amorphous SiO₂ bearing 4.1 silicon-bound CH₃ groups per square nanometer, C atom (in a molecule with no bond to the surface; bonded to 3 H and N; one of 4 alike) of intact adsorbed Zr(NEtMe)4, adsorbed at a surface density of 0.69 × 10¹⁴ per cm² / r2SCAN ΔSCF on r2SCAN+rVV10 geometries (remark: not checked against measurements; one small patch, and a learned potential made the glass) / core-level C 1s binding-energy shift (relative to C bonded to 3 H and N in gaseous Zr(NEtMe)4): -0.83 eV / initial-state part of the C 1s shift (relative to C bonded to 3 H and N in gaseous Zr(NEtMe)4): -0.37 eV / final-state (screening) part of the C 1s shift (relative to C bonded to 3 H and N in gaseous Zr(NEtMe)4): -0.46 eV
unpassivated (010)-oriented NiSi (Pnma axes, with b the smallest lattice constant), reaction [C4H9S]* + HfCl4 → Cl* + [C4H9S]HfCl3* at a full inhibitor layer of butanethiol (bound by BuSH → C4H9S* + H*; 4.4 per nm²), surface cell area 1.13 nm², p = 10 Pa / transition-state theory on r2SCAN+rVV10 (remark: not checked against measurements; the slab has a lower form; with estimated vibrations) / Arrhenius activation energy of the reaction from the adsorbed state (250 °C): 0.66 eV / log10 of the prefactor of the reaction from the adsorbed state in s⁻¹ (250 °C): 11.6 / log10 of the rate constant of the reaction from the adsorbed state in s⁻¹ (250 °C): 5.2 / log10 of the forward rate per site in s⁻¹, ignoring the reverse reaction (250 °C): -2.2
HfBr₄ on Ta-ended bare θ-TaN(0001), coverage 1.12 per nm², reacted: split into HfBr2 (on Ta) and 2 × Br (on Ta), 2 Br-Hf bonds opened / vdW-DF2 (remark: the same calculation in r2SCAN+rVV10 missed its lab check; the surface is metastable, as it has a lower form; other products may be lower) / reactive adsorption energy from the gas (negative if exothermic): -2.95 eV
bare Cu(111), ordered monolayer of the carboxylic acid C13H23F3O2 (R-COOH → RCOO* + ½ H2, R = 12,12,12-trifluorododecyl), 3.04 molecules per nm², 1 per cell / rev-vdW-DF2 (remark: not checked against measurements) / reaction energy per molecule (from the uncoated surface and the gas, negative if favourable): -1.52 eV / reaction energy per area (from the uncoated surface and the gas, negative if favourable): -4.6 eV/nm² / work function of the uncoated surface: 5.06 eV
In-Ga-Zn oxide (amorphous, 3:1:1 metal atomic ratio), O atom (bonded to 3 In; 3.01 Å from the defect) at an O vacancy holding two H (charge +2; as one H on metal and a hydroxyl; the missing O was bonded to 3 In and 1 Ga; nearest metals Ga at 1.7 Å, In at 2.3 Å, In at 2.6 Å, In at 2.9 Å and In at 3.3 Å) / LAK on r2SCAN geometries (remark: such values missed their lab check; a learned potential made the glass) / quadrupole coupling C_Q of ¹⁷O: 4.07 MHz
gas-phase dissociative electron attachment e⁻ + GaMe2(NiPr2) → GaMe2⁻ + NiPr2 / r2SCAN-D4//ωB97X-D3(BJ) (remark: not checked against measurements) / thermochemical threshold energy at 0 K: 2.20 eV
pristine Mo(110), reaction Mo(NtBu)2(NMe2)2 → Mo(NtBu)(NMe2)2* + NtBu* (Mo(NtBu)2(NMe2)2 = bis(tert-butylimido)bis(dimethylamido)molybdenum) at a full inhibitor layer of acetic acid (bound by AcOH → C2H3O* + O* + ½ H2; 3.9 per nm²), supercell area of 1.54 nm² / optB88-vdW//r2SCAN+rVV10 (remark: not checked against measurements; an unconfirmed saddle; the inhibitors move aside, over an unknown barrier) / transition-state energy (relative to the separated reactants): 0.46 eV / activation barrier (from the adsorbed state): 1.68 eV / shift of the transition-state energy by the inhibitor (inhibited less uninhibited surface, each at its best site): 4.68 eV
amorphous InGaZnO with metal composition In:Ga:Zn = 4:1:1 in atomic ratio / TASK (remark: a learned potential made the glass; not checked against measurements) / mean electron effective mass: 0.263 m_e
initially bare Al(111), after adsorbing 4.8 O per nm², 0.83 nm² cell / r2SCAN+rVV10 / mean Bader charge (added O bonded to 3 Al, in an fcc hollow): -1.82 e / mean O-Al bond length (added O bonded to 3 Al, in an fcc hollow): 1.822 Å
isolated Ca⁰–Pt⁰ atom pair, most stable electronic state found, E = 0 for the dissociated atoms / scalar-relativistic PBE0 (remark: not checked against measurements; lacks spin-orbit coupling, which matters here) / interaction energy (1 Å apart): 144.1 eV / interaction energy (1.1 Å apart): 89.35 eV / interaction energy (1.2 Å apart): 55.20 eV / interaction energy (1.3 Å apart): 33.46 eV / interaction energy (1.4 Å apart): 19.59 eV / interaction energy (1.5 Å apart): 10.78 eV
an O vacancy near the interface of SiO2 on the polar faces of 4H-SiC, 1.7 Å into the amorphous SiO2 from interface 2, the C face, (000-1), of 4H-SiC against SiO2, at a site bonded to 2 Si / HSE06 hybrid DFT (remark: one site in one model; a metastable level; this method missed its lab check) / transition level above valence band of amorphous SiO2 (+1/0): 3.08 eV / transition level below conduction band of amorphous SiO2 (+1/0): 4.39 eV
In-Ga-Zn oxide (amorphous, 5:1:3 metal atomic ratio), Ga atom (bonded to 4 O; 3.51 Å from the defect) at interstitial H (charge -1; as H on metal; nearest metals Zn at 1.7 Å, Ga at 1.7 Å, Zn at 2.8 Å, Zn at 2.9 Å and Ga at 3.1 Å) / HSE06 on r2SCAN geometries (remark: such values missed their lab check; a learned potential made the glass; usually not the lowest form at this charge; includes a lasting rearrangement of the glass) / quadrupole coupling C_Q of ⁷¹Ga: -12.2 MHz
Ba-doped tetragonal (P42/nmc) HfO₂ with Ba on 9.38% of cation sites and compensating vacancies on 4.69% of O sites, σ = 0, single SQS configuration, Hf₂₉Ba₃O₆₁ / r2SCAN+rVV10 (remark: not checked against measurements; the tetragonal cell is distorted, and is tetragonal only on average) / shortest edge of the pseudocubic cell: 5.137 Å / middle edge of the pseudocubic cell: 5.150 Å / longest edge of the pseudocubic cell: 5.177 Å
intermetallic Ir₂Zn₁₁ (#217) / optB88-vdW//rev-vdW-DF2 (remark: not checked against measurements) / harmonic enthalpy of formation at 298 K: -0.183 eV/atom
unimolecular decomposition RhF₂Cl⁻ → Cl⁻ + RhF₂ in vacuum / ωB97M-V//ωB97X-D3(BJ) (remark: not checked against measurements; a ground state's spin is unsure) / dissociation energy at 0 K: 2.12 eV
CO₂(ads) → CO(ads) + O(ads) on Si-terminated RhSi(011) (MnP type, axes b < a < c) / rev-vdW-DF2 / C-O distance in the transition state (breaking bond): 2.04 Å / magnitude of the transition state's imaginary frequency (rigid slab): 292 cm-1 / net Bader charge on the adsorbate in the transition state: -1.32 e / zero-point correction to the forward barrier: -0.05 eV
bare Rh(111) surface, C atom (in CH3AlCl; bonded to 3 H and Al) of reacted AlMe2Cl (split into CH3AlCl (on Rh) and CH3 (on Rh)), adsorbed at a surface density of 1.01 × 10¹⁴ per cm² / PBEsol ΔSCF on r2SCAN+rVV10 geometries (remark: not checked against measurements; other products may be lower) / core-level C 1s binding-energy shift (relative to C bonded to 3 H and Al in gaseous AlMe2Cl, after adding the adsorbate-free surface's work function): -1.57 eV
substitutional S at the Cu site 1.0 Å below the Al-terminated θ-CuAl₂(001) surface, S shifts off the site during geometry optimization / rev-vdW-DF2 (remark: this method missed its lab check on pure metals) / substitution energy (S taken from gaseous H2S minus H2, Cu returned to solid Cu): -1.11 eV
clean W(110) vs. a-Si₃N₄ bearing 4.3 NH₂/nm² and 4.3 NH/nm², initial uptake of MoCl5 after the inhibitor benzaldehyde (100 Pa; a layer with a one-molecule gap in each cell wherever it stays), under 10 Pa of precursor / transition-state theory on rev-vdW-DF2//r2SCAN+rVV10 (no better than guessing on published processes) (remark: this method missed its lab check on sticking probabilities; first steps on ideal surfaces, not a film's selectivity; one patch of a glass that a learned potential made; the limits are for a further step that takes 1 s or no time; the slab has a lower form; this approach missed its lab check on selectivity; uptake on Si3N4 may be too high; uptake on W(110) may be too high) / lower limit of log10 of the uptake rate on W(110) over that on Si3N4 (550 °C): 0.4 / upper limit of log10 of the uptake rate on W(110) over that on Si3N4 (550 °C): 1.4
pristine Ru(0001), reaction Hf(NMe2)4 → C8H23HfN4* + H* (by C-H scission; Hf(NMe2)4 = tetrakis(dimethylamido)hafnium) at a full inhibitor layer of hexamethyldisilazane (bound by SiMe3(NHSiMe3) → Si2C6H18N* + ½ H2; 1.9 per nm²), less one molecule per cell,, surface cell area 1.57 nm², p = 10 Pa / transition-state theory on rev-vdW-DF2//r2SCAN+rVV10 (remark: not checked against measurements; other bonds change too; with estimated vibrations) / log10 of the reverse rate constant in s⁻¹ (250 °C): 4.9 / log10 of the reaction probability per collision (250 °C): 0.0
a-In-Zn-O (cation ratio In:Zn = 1:1), Zn atom (bonded to 4 O; 3.08 Å from the defect) at an O vacancy holding two H (charge +2; as one H on metal and a hydroxyl; the missing O was bonded to 2 In and 1 Zn; nearest metals Zn at 1.9 Å, In at 2.0 Å, In at 2.3 Å, In at 3.2 Å and In at 3.4 Å) / LAK on r2SCAN geometries (remark: such values missed their lab check; a learned potential made the glass) / quadrupole coupling C_Q of ⁶⁷Zn: -21.8 MHz
gaseous Hf(OMe)4(CO)⁺, doublet, cation of: carbonyltetramethoxohafnium / ωB97X-D3(BJ) / largest O-Hf-O angle: 121 degrees
α-aluminum(III) oxide, hydrogen interstitial next to a hydrogen interstitial, charge +1, spin 1/2, about C1 symmetry, nucleus: Al with 6 O at 1.90 to 1.93 Å and 1 H at 1.98 Å, 1.98 Å from the atom with the most spin / HSE06 hybrid DFT (remark: this charge is never the stable one; the isotropic part lacks core polarization) / isotropic ²⁷Al hyperfine coupling a: -22.0 MHz / axial ²⁷Al hyperfine coupling b (A∥ = a + 2b): 1.22 MHz
adsorbed BF₃ on Si(110):H with every surface Si site bearing one H, non-dissociative adsorption, θ = 0.80 nm⁻² / r2SCAN+rVV10 (remark: not checked against measurements) / adsorption energy (negative if bound): -0.20 eV
aniline adsorbed on hydroxylated anatase TiO2(001), with 4.7 terminal OH per nm², non-dissociative adsorption, θ = 0.78 nm⁻² / RPA+rSE@PBEsol//r2SCAN+rVV10 (remark: not checked against measurements; the real surface's reconstruction is left out) / adsorption energy (negative if bound): -1.13 eV
A-type lanthanum sesquioxide, manganese substitutional on lanthanum, overall spin moment 1 μB when the defect charge is +3, 2 μB when it is +2 / r2SCAN + one-dimensional multiphonon theory with HSE06 coupling (remark: the spin is unsure; may be a broken-symmetry spin state; one charge would lose its carrier to a band; the host also self-traps holes; from an extrapolated curve; such values missed their lab check badly, and real capture can be far faster) / direct multiphonon capture cross-section at 300 K (hole capture at charge +2): 1e-21 cm²
amorphous Ti₄₂Si₈N₅₀, spin polarization off, neighbour list from summed covalent radii with a 0.45 Å margin / r2SCAN meta-GGA (remark: a learned potential made the glass) / mean number of Si neighbours of Ti: 0.81 / mean number of Ti neighbours of Ti: 8.75
reaction Ru(s) + O2(g) → RuO2(s) / RPBE//rev-vdW-DF2 (remark: not checked against measurements) / electronic reaction energy: -2.50 eV / reaction free energy with each gas at 1 bar (200 °C): -1.54 eV / reaction free energy with each gas at 1 bar (300 °C): -1.35 eV / reaction free energy with each gas at 1 bar (400 °C): -1.16 eV
MoS₂ (2H polytype, P63/mmc) containing 3.7×10²⁰ As atoms per cm³ on 1% of its S lattice sites, layered bulk crystal, periodic neutral dopants, pristine r2SCAN+rVV10 cell, no SOC / LAK on r2SCAN+rVV10 geometries (remark: the same calculation in HSE06 missed its lab check) / optical effective mass along c (undoped host with as many holes in rigid bands): 0.886 m_e / optical effective mass perpendicular to c (undoped host with as many holes in rigid bands): 0.736 m_e
clean monoclinic HfO₂(1̄11) surface, etch step *HfF2 + *O + HF(g) → *HfF2-F + *O-H (HF splitting its H-F bond; once the site has reacted with 2 HF), cell area 1.31 nm² / r2SCAN+rVV10 (remark: not checked against measurements) / adsorption energy before reaction (negative if bound): -1.23 eV
gaseous ZrCp(OH), name: (cyclopentadienyl)(hydroxo)zirconium / ωB97X-D3(BJ) / zero-point energy: 2.621 eV
As dangling bond (backed by one Al, one Ga and one In) with added F near the interface of Al2O3 on As-terminated In0.5Ga0.5As(001), 0.8 Å inside In₀.₅Ga₀.₅As from interface 2, where its bottom As-terminated (001) surface meets Al₂O₃ / r2SCAN meta-GGA (remark: one site in one model; one charge is only metastable; a lower structure may be missing; the passivant doesn't stay bonded at the defect; the defect moves or rebonds away from this site; a nearby site is lower; a lower state of another sort isn't counted; the same calculation in HSE06 missed its lab check) / transition level above valence band of In0.5Ga0.5As (0/-1): -0.98 eV